(010)-oriented Ga3YN4 surface in Cm, #8 by r2SCAN -> surface energy per unit area 1.1 J/m^2
(130)-oriented C49 TiSi2 surface by r2SCAN -> surface energy per unit area 1.7 J/m^2